Calculated properties

| formula | space group | functional | atomic volume [Å³ per atom] |
|---|---|---|---|
| NbVCo | Amm2 | PBE | 14.0 |
| ordered Ge1.5Si1.5Sb4 | Pm, no. 6 | PBEsol | 31.9 |